DFT results

Q: What does r²SCAN+rVV10 give for Ba2NCl (R-3m) (remark: without LO-TO splitting)?
A: The highest zone-center phonon frequency is 369 cm-1.

Q: What does r2SCAN meta-GGA give for monoclinic SrBiO₂F (P2₁/m) (remark: without LO-TO splitting)?
A: The highest zone-center phonon frequency is 626 cm-1.

Task: estimate the r²SCAN+rVV10 result for orthorhombic BaSm₂Se₄ (Pnma) (remark: without LO-TO splitting).
Answer: highest zone-center phonon frequency 209 cm-1

Task: estimate the r2SCAN meta-GGA result for orthorhombic K₂NaAlO₃ (Cmme) (remark: without LO-TO splitting).
Answer: highest zone-center phonon frequency 806 cm-1

Task: estimate the r²SCAN+rVV10 result for monoclinic SbP₅ (Cm) (remark: without LO-TO splitting).
Answer: highest zone-center phonon frequency 457 cm-1

Task: estimate the r²SCAN+rVV10 result for orthorhombic BiSbTe (Pnma) (remark: without LO-TO splitting).
Answer: highest zone-center phonon frequency 173 cm-1

Q: What does r²SCAN+U+rVV10 give for hexagonal Cs₃Cr₂Br₉ (P6₃/mmc) (remark: without LO-TO splitting)?
A: The highest zone-center phonon frequency is 292 cm-1.

Q: What does r²SCAN+rVV10 give for Ba5CaTe6 (C2/m) (remark: without LO-TO splitting)?
A: The highest zone-center phonon frequency is 142 cm-1.